{"compound": "a-InGaZnO₄ (low density, 5.53 g/cc)", "system": "Zn atom (bonded to 4 O; 3.57 Å from the defect) at an O vacancy holding one H (charge +1; as H on metal; the missing O was bonded to 1 In and 2 Zn; nearest metals Zn at 1.5 Å, Zn at 1.6 Å, In at 2.5 Å, Ga at 2.9 Å and Zn at 3.4 Å)", "method": "LAK on r2SCAN geometries", "remark": "such values missed their lab check; a learned potential made the glass", "electric quadrupole interaction constant C_Q(⁶⁷Zn) [MHz]": 25.8}